{"compound": "MoSi2", "space_group": "I4/mmm", "system": "Mg migration by the vacancy mechanism, on Si's site, paired with a vacancy of Si", "method": "optB86b-vdW on r2SCAN geometries", "remark": "not checked against measurements; activation energies built on it missed their lab check", "migration barrier within the (001) plane [eV]": 0.67, "upper limit on the migration energy for diffusion in all three dimensions [eV]": 1.89, "maximum saddle-point energy of the dopant-moving jumps, with the lowest dopant–vacancy pair as zero [eV]": 0.33}
{"compound": "monoclinic HfO2(-111) hydroxylated to 2.3 terminal OH/nm² and 2.3 bridging OH/nm²", "system": "reaction O-H* + O-InMe2* → (O)2InMe* + CH4 (later ligand exchange; following O-H* + InMe3 → O-InMe2* + CH4; the grafted In is bonded to one O and one OH of the surface), periodic cell with a 1.31 nm² cross section", "method": "rev-vdW-DF2//r2SCAN+rVV10", "remark": "r2SCAN+rVV10 missed its lab check on barriers", "reaction barrier [eV]": 1.51, "reverse barrier from the adsorbed products [eV]": 1.20}
{"compound": "a-SiO2 (4.1 OH/nm²)", "system": "reaction O-H* + O-Ta(NtBu)(NMe2)2* → (O)2Ta(NtBu)(NMe2)* + HNMe2 (later ligand exchange; following O-H* + Ta(NtBu)(NMe2)3 → O-Ta(NtBu)(NMe2)2* + HNMe2; the grafted Ta is bonded to one O of the surface), periodic cell with a 1.45 nm² cross section", "method": "r2SCAN+rVV10", "remark": "one patch of a glass that a learned potential made", "energy of the slab's highest occupied state with respect to vacuum prior to reaction [eV]": -5.56, "pre-reaction slab LUMO (vs. vacuum) [eV]": -1.30, "μ_z(TS) − μ_z(initial surface) per cell with z pointing out of the surface [e Å]": 0.34}
{"compound": "amorphous In-Ga-O with In:Ga = 1:2", "system": "O atom (of a hydroxyl; neighbours Ga at 1.87 Å (which has 4 O), Ga at 1.96 Å (6 O); H at 0.976 Å; 0.98 Å from the defect) at interstitial H (charge +1; as a hydroxyl; nearest metals Ga at 2.4 Å, Ga at 2.5 Å, In at 3.0 Å, Ga at 3.2 Å and Ga at 3.3 Å)", "method": "HSE06 on r2SCAN geometries", "remark": "such values missed their lab check; a learned potential made the glass; includes a lasting rearrangement of the glass", "¹⁷O quadrupolar coupling constant C_Q [MHz]": 6.95, "electric field gradient asymmetry parameter": 0.68}
{"compound": "bare (10-10) face of AlN", "system": "surface Al atom (bonded to 3 N, and to C of the adsorbate; level with the adsorbate-free surface's top heavy atom) beside intact adsorbed hexafluorobutadiene, coverage 1.08 × 10¹⁴ cm⁻²", "method": "r2SCAN+rVV10", "remark": "at best metastable, as a reacted form is lower", "shortest Al–N bond length [angstrom]": 1.84, "max. Al-N bond distance [angstrom]": 1.97, "interatomic distance of the Al-C bond (substrate to adsorbate) [angstrom]": 2.07}
{"compound": "Ru", "space_group": "P6_3/mmc, No. 194", "system": "ordered alloy with Si substituting for 1 of 16 Ru atoms, electrically neutral P-6m2 cell of Ru15Si, tensile test along [0001], fully relaxed apart from the imposed strain", "method": "RPBE", "tensile stress (true) at 11.3% extension [GPa]": 32.4, "tensile stress (true) at 12.5% extension [GPa]": 31.8, "tensile stress (true) at 15% extension [GPa]": 30.7}
{"compound": "amorphous In-Ga-O with In:Ga = 2:1", "system": "O atom (of a hydroxyl; neighbours In at 2.17 Å (which has 6 O), In at 2.20 Å (6 O), In at 2.44 Å (6 O); H at 1.020 Å; 1.02 Å from the defect) at interstitial H (charge +1; as a hydroxyl; nearest metals In at 2.5 Å, In at 2.6 Å, In at 2.8 Å, Ga at 2.8 Å and In at 3.1 Å)", "method": "LAK on r2SCAN geometries", "remark": "such values missed their lab check; a learned potential made the glass", "¹⁷O quadrupolar coupling constant C_Q [MHz]": -3.43, "electric field gradient asymmetry parameter": 0.33}
{"compound": "alpha-Al2O3", "space_group": "R-3c, No. 167", "system": "zirconium-nitrogen pair (Zr_Al–N_O), q = +1, S = 1/2, approximately C1 symmetry", "method": "hybrid DFT (HSE06)", "net unpaired spin on all aluminum atoms combined [electrons]": 0.01, "net unpaired spin on all nitrogen atoms combined [electrons]": 0.82, "net unpaired spin on all oxygen atoms combined [electrons]": 0.16, "net unpaired spin on all zirconium atoms combined [electrons]": 0.02}